Calculated properties

Formula	Space group	System	Theory	Remark	Result
Hg6S2Se3Te	P3m1	N substituting for S (site 2 of 2), 1 in 8	DFT (LDA)	doubtful: the moment doesn't fit the electron count, so bands are partly filled on this k-mesh	net μ$_{spin}$ per cell 0.502 Bohr magnetons; max. atomic spin moment m$_{s}$ 0.046 Bohr magnetons
GeSi$_{2}$C$_{2}$Sn	I-4m2	(100) surface plane, thickness t = 5.2 Å	DFT-PBEsol	doubtful: the cells may differ in a second way, such as a distortion that only some of them made, so their differences needn't come from the stated change	E$_{vac}$ − E$_{F}$ 4.99 eV
Zn2STe	P3m1	(11-20) surface, 6.1 Å film	vdW-DF2	-	ionization potential 5.70 eV
rhombohedral WS$_{2}$	-	sheet, 2 layers thick	DFT (LDA)	-	hole effective mass (harmonic mean over directions) 0.782 m0
SnSSe	C2/m	sheet, 2 layers thick	PBE+D3(BJ)	-	mean distance to the closest neighbouring atom 2.634 angstrom; thickness between the outermost atoms 9.220 angstrom; average layer spacing d$_{avg}$ 5.950 angstrom
BiPTa$_{2}$O$_{4}$S$_{4}$	Cm	sheet, 1 ML	PBE+D3(BJ)	doubtful	ionization potential 6.32 eV
Cs$_{3}$AlO$_{3}$	P2$_{1}$/c	-	DFT-PBEsol	-	E$_{form}$ -1.98 eV per atom
RbH$_{2}$ZnOI$_{3}$	Cc	-	DFT (LDA)	-	CBM effective mass 0.29 m0
HfTi$_{2}$ZrS$_{8}$	P2/m	As$_{S}$ (next to 2 Hf and 1 Ti), x_As = 6.25%	vdW-DF-cx	doubtful	net μ$_{spin}$ per cell 0.333 Bohr magnetons; max. atomic spin moment m$_{s}$ 0.108 Bohr magnetons
BiSbAs$_{2}$O$_{8}$	Pm	-	DFT-PBEsol	-	atomic volume 14.7 A^3/atom
alpha-LiAlO2	R-3m	(11-20) surface, 12.7 Å film	PBEsol+D3	-	ionization potential 5.90 eV
NiZnS$_{4}$	P2$_{1}$/c	-	DFT (LDA)	-	atomic volume 15.2 A^3/atom
Mg$_{3}$CdZn$_{2}$O$_{6}$	P3m1	neutral V$_{Mg}$ (site 2 of 3), 36-atom host supercell	DFT (r2SCAN)	-	net μ$_{spin}$ per cell 1.997 Bohr magnetons; max. atomic spin moment m$_{s}$ 0.415 Bohr magnetons
Ge3SSeTe	P3m1, #156	-	DFT-PBEsol	-	cell length a 3.964 angstrom; cell length c 9.643 angstrom; ρ 5.777 g/cc; mean distance to the closest neighbouring atom 2.762 angstrom; minimum interatomic distance 2.695 angstrom
PtBi$_{2}$	I4/mmm	(100) surface plane, thickness t = 10.2 Å	MACE-MPA-0 (machine-learned potential)	-	surface energy per unit area 0.44 J m-2
Li$_{3}$PSeS$_{3}$	Cm	Cl$_{Se}$, substituted fraction x = 1/8	DFT (LDA)	-	ΔE$_{sub}$ -0.65 eV
PbGeTi$_{2}$O$_{6}$	I4mm	-	DFT-PBE	doubtful	CBM effective mass 1.27 m0
ZnAl$_{4}$HfN$_{6}$	Cm	O$_{N}$ (site 3 of 4), x_O = 5.56%	DFT (LDA)	-	calculated widest band gap in the vicinity of the Fermi level 3.073 eV; calculated HOMO-LUMO energy gap ΔE$_{HL}$ 0.000 eV
LiPbOI	C2/m	(010) surface, 4.1 Å film	r2SCAN+rVV10	doubtful: it includes the strain energy of another functional's geometry	surface energy per unit area 0.32 J m-2
MgSn2Br6	P-31m	-	MACE-MPA-0 (machine-learned potential)	-	Voigt–Reuss–Hill shear modulus 8.32 GPa; Young's modulus (Voigt–Reuss–Hill average) 22.71 GPa; second-order elastic constant C$_{11}$ 37.76 GPa; second-order elastic constant C$_{12}$ 25.78 GPa; second-order elastic constant C$_{13}$ 22.40 GPa; second-order elastic constant C$_{33}$ 37.32 GPa
NiSi	Pmmn	(010) surface, 14.6 Å film	BLYP	-	surface energy per unit area 0.99 J m-2
Sc5Al3N8	C2/m	neutral Sc vacancy (site 2 of 3), 32-atom cell	DFT (r2SCAN)	-	average outward movement of the atoms coordinating the defect site 0.122 angstrom; maximum atomic displacement in the host lattice 0.148 angstrom
4H-SiC	-	B$_{C}$ (site 1 of 2), -1.6% biaxial strain in the (0001) plane, 1/16 doping	PET-OMat-S (machine-learned potential)	-	ΔE$_{sub}$ 2.17 eV
LiAg$_{2}$Br$_{3}$	Cmmm	-	DFT-PBEsol	-	Debye temperature Θ$_{D}$ from the average sound velocity 173.8 K
Pb$_{2}$HfTiO$_{6}$	Pm	neutral V$_{O}$ (next to 2 Ti), 30-atom host supercell	hybrid DFT (HSE06)	-	calculated widest band gap in the vicinity of the Fermi level 1.822 eV; calculated HOMO-LUMO energy gap ΔE$_{HL}$ 1.560 eV
Cd$_{4}$HgSSe$_{4}$	Cm	-	DFT-PBEsol	-	atomic volume 27.7 A^3/atom
Mo$_{3}$B$_{2}$	P4/mbm	-	DFT (r2SCAN)	-	electronic density of states near the Fermi level (within about 0.4 eV) 0.486 states/eV per atom
hcp Ni	P6$_{3}$/mmc	(0001) surface plane, thickness t = 16.1 Å	DFT-PBEsol	-	mean distance to the closest neighbouring atom 2.438 angstrom; z$_{max}$ − z$_{min}$ of the slab's atomic positions 14.03 angstrom; minimum interatomic distance 2.432 angstrom
AuCuSn2	Imm2	(010) surface, 15.8 Å film	DFT-PBE	-	E$_{vac}$ − E$_{F}$ 4.46 eV
InP	P6$_{3}$/mmc	(10-10) surface plane, thickness t = 13.4 Å	DFT-PBE	-	mean distance to the closest neighbouring atom 2.759 angstrom; z$_{max}$ − z$_{min}$ of the slab's atomic positions 12.46 angstrom; minimum interatomic distance 2.748 angstrom
GaAl$_{4}$N$_{5}$	R3m	Sn$_{Ga}$, substituted fraction x = 1/4	DFT (r2SCAN)	-	calculated widest band gap in the vicinity of the Fermi level 3.203 eV; calculated HOMO-LUMO energy gap ΔE$_{HL}$ 0.000 eV
BiCuSeO	P4/nmm	-	SevenNet-0 (machine-learned potential)	-	E$_{form}$ -0.68 eV per atom